formula & space group & system & theory & remark & result \\
\hline
TaNbC2 & R3m & (11-20) surface, 6.2 Å film & r2SCAN+SOC & doubtful: it includes the strain energy of another functional's geometry & specific surface energy 3.4 J/m^2 \\
AlBAs$_2$ & P1 & - & DSH & - & theoretical width of the largest electronic gap close to E$_F$ 1.415 eV; theoretical occupied-unoccupied gap 1.415 eV \\
HfZr$_4$TiN$_6$ & P3m1 & neutral $\mathrm{V_{N}}$ (site 6 of 6), 36 atoms per supercell & r2SCAN+SOC & - & density of states within about 0.4 eV of the Fermi energy 0.347 states/eV per atom \\
SrCaZn$_2$Si$_2$ & P-3m1 & neutral $\mathrm{V_{Sr}}$, 24 atoms per supercell & DFT (PBEsol) & - & density of states within about 0.4 eV of the Fermi energy 0.405 states/eV per atom \\
CdHg$_3$Zn$_3$Te$_7$ & R3m & neutral $\mathrm{Hg_{Zn}}$ (site 3 of 3), 42 atoms per supercell & r2SCAN-L & - & theoretical width of the largest electronic gap close to E$_F$ 0.217 eV; theoretical occupied-unoccupied gap 0.217 eV \\
Sr$_2$Ca$_2$SbBiO & I4mm & $\mathrm{As_{Bi}}$, substitution level 1/5 & RS-DDH & - & theoretical width of the largest electronic gap close to E$_F$ 1.475 eV; theoretical occupied-unoccupied gap 1.475 eV \\
FrCuF$_3$ & I4/mcm & - & DFT (PBEsol) & - & Hill shear modulus 15.84 GPa; Hill Young's modulus E$_H$ 40.89 GPa; second-order elastic constant C$_{11}$ 42.30 GPa; second-order elastic constant C$_{12}$ 12.82 GPa; second-order elastic constant C$_{13}$ 24.29 GPa; second-order elastic constant C$_{33}$ 131.6 GPa \\
PuGe$_3$ & P4/mmm & - & DFT (PBEsol) & - & lattice parameter along the a axis 4.195 Å; unit-cell parameter c 4.131 Å \\
AgHS & C2/m & neutral $\mathrm{V_{S}}$, 24 atoms per supercell & DFT (r2SCAN) & - & theoretical width of the largest electronic gap close to E$_F$ 1.551 eV; theoretical occupied-unoccupied gap 1.551 eV \\
W$_5$As$_4$(110) surface & I4/m & 13.6 Å thick film & DFT (r2SCAN) & - & mean NN distance 2.529 Å; z$_{max}$ − z$_{min}$ of the slab's atomic positions 11.67 Å; smallest interatomic separation 2.491 Å \\
CsAuC2 & P4/mmm & - & hybrid DFT (HSE06) & - & theoretical band gap 2.9 eV \\
Pb$_8$Se$_3$Te$_4$S & Pm & - & vdW-DF3-opt1 & doubtful: it includes the strain energy of another functional's geometry & formation enthalpy -0.5 eV/atom \\
In$_8$P$_3$As$_2$Sb$_3$ & Cm & neutral $\mathrm{V_{In}}$ (site 8 of 8), 48 atoms per supercell & r2SCANh & doubtful: the moment doesn't fit the electron count, so bands are partly filled on this k-mesh & theoretical occupied-unoccupied gap 0.000 eV; net μ$_{spin}$ per cell 1.5 μB; max. atomic spin moment m$_s$ 0.251 μB \\
ReAl$_{12}$ & Im-3 & $\mathrm{In_{Al}}$, In doping level: 2.08% & DFT (PBEsol) & - & density of states within about 0.4 eV of the Fermi energy 0.270 states/eV per atom \\
RuIr(001) surface & Pmma & 9.4 Å thick film & HISS & - & WF 5.3 eV \\
LaTaO$_4$ & Cmc2$_1$ & $\mathrm{Sn_{Ta}}$, substitution level 1/4 & DFT (PBEsol) & - & net μ$_{spin}$ per cell 1 μB; max. atomic spin moment m$_s$ 0.478 μB \\